Calculated properties

HSE06 run on Hg3STe2 (C2), I_{Te}, 1 in 8 finished: calculated maximum gap around the Fermi energy = 0.581 eV, calculated energy gap between occupied and unoccupied states = 0.000 eV
HSE06 run on tavorite-type LiNiSO4F, neutral V_{O} (site 2 of 4), 32-atom cell finished: calculated maximum gap around the Fermi energy = 4.176 eV, calculated energy gap between occupied and unoccupied states = 4.176 eV, net μ_spin per cell = 0.000 μ_B, maximum local spin moment = 1.786 μ_B
HSE06 run on Cs2AgAuCl2Br4 (I4/mmm), Se substituting for Cl, 1 in 8 (remark: doubtful: the run may have ended in a false, metastable or unconverged electronic or spin state) finished: calculated maximum gap around the Fermi energy = 0.212 eV, calculated energy gap between occupied and unoccupied states = 0.000 eV, maximum local spin moment = 0.752 μ_B
r2SCAN run on Na2NiO2 (Cmc21) finished: calculated maximum gap around the Fermi energy = 1.471 eV, calculated energy gap between occupied and unoccupied states = 1.471 eV
DSH run on In4Ga3AlP8 (Cm) finished: calculated maximum gap around the Fermi energy = 1.883 eV, calculated energy gap between occupied and unoccupied states = 1.883 eV
HSE06 run on In2PSb (P1), S substituting for Sb (site 2 of 2), 1 in 9 finished: calculated maximum gap around the Fermi energy = 0.457 eV, calculated energy gap between occupied and unoccupied states = 0.000 eV
HSE06 run on MnGe2Cl6 (C2/m), neutral H interstitial, 27-atom cell finished: calculated maximum gap around the Fermi energy = 3.199 eV, calculated energy gap between occupied and unoccupied states = 3.199 eV, net μ_spin per cell = 14 μ_B, maximum local spin moment = 4.559 μ_B
MS1 run on Zn6SSe5 (Pmm2) finished: calculated maximum gap around the Fermi energy = 1.815 eV, calculated energy gap between occupied and unoccupied states = 1.815 eV
revTPSS run on GaAl2PAs2 (P3m1) finished: calculated maximum gap around the Fermi energy = 1.258 eV, calculated energy gap between occupied and unoccupied states = 1.258 eV
HSE06 run on Li6S2Se (C2/m), As_{S}, 1 in 8 finished: calculated maximum gap around the Fermi energy = 2.553 eV, calculated energy gap between occupied and unoccupied states = 0.000 eV, net μ_spin per cell = 1 μ_B, maximum local spin moment = 0.344 μ_B
HSE06 run on Mg2GeSi2O8 (C2/m), neutral Mg vacancy, 26-atom cell finished: calculated maximum gap around the Fermi energy = 2.299 eV, calculated energy gap between occupied and unoccupied states = 2.299 eV, net μ_spin per cell = 2 μ_B, maximum local spin moment = 0.752 μ_B
PBE0 run on NaCuMnSe2 (Cm), neutral Se interstitial, 30-atom cell finished: calculated maximum gap around the Fermi energy = 1.219 eV, calculated energy gap between occupied and unoccupied states = 1.219 eV, net μ_spin per cell = 0.000 μ_B, maximum local spin moment = 4.306 μ_B
TASK run on BrCl (Cmcm) finished: calculated maximum gap around the Fermi energy = 2.310 eV, calculated energy gap between occupied and unoccupied states = 2.310 eV
optB86b-vdW run on KBi2SbO6 (R3), P_{Sb}, 1 in 4 (remark: doubtful: the cells may differ in a second way, such as a distortion that only some of them made, so their differences needn't come from the stated change) finished: calculated maximum gap around the Fermi energy = 2.873 eV, calculated energy gap between occupied and unoccupied states = 2.873 eV
r2SCAN+D3(BJ) run on Zr2Br5Cl (Amm2), neutral V_{Zr}, 32-atom cell (remark: doubtful) finished: calculated maximum gap around the Fermi energy = 0.796 eV
HSE06 run on Rb4PbBr6 (R-3c), neutral V_{Rb} (6-fold site), 44-atom cell (remark: doubtful: the k-mesh, or the interpolation on it, may be too coarse) finished: calculated maximum gap around the Fermi energy = 4.473 eV